formula, system, method, remark, "effective CN in cation plane 1, numbered from the surface inward and averaged over both faces", "effective CN in cation plane 2, numbered from the surface inward and averaged over both faces", "effective CN in cation plane 3, numbered from the surface inward and averaged over both faces", "effective CN in cation plane 4, numbered from the surface inward and averaged over both faces"
free-standing (110) slab of polar orthorhombic (Pca21) ZrO2 with 8 cation layers, "P ∥ c, 1 × (O → 2 F) per face, 37 Å² cell", r²SCAN+rVV10, not checked against measurements, 5.8, 6.4, 6.7, 6.7